We ran hybrid DFT (HSE06) on SrCaYAgSe4 (P2/m) and found that its average bond length from Ca to its 6 closest atoms is 2.966 angstrom and its average bond length from Sr to its 6 closest atoms is 3.082 angstrom.
We ran DFT (r2SCAN) on monoclinic CaMgCo3O8 (Cm, No. 8) and found that its average bond length from Ca to its 6 closest atoms is 2.268 angstrom and its average bond length from Mg to its 6 closest atoms is 2.158 angstrom.
We ran DFT-PBEsol on monoclinic BaCaTiSe4 (P21/m, No. 11) and found that its average bond length from Ca to its 6 closest atoms is 3.039 angstrom.
When monoclinic Sr3CaS2Cl4 (Pm, No. 6) is calculated with r²SCAN+D3(BJ), the average bond length from Ca to its 6 closest atoms is 2.830 angstrom and the average bond length from Sr to its 6 closest atoms is 2.942 angstrom.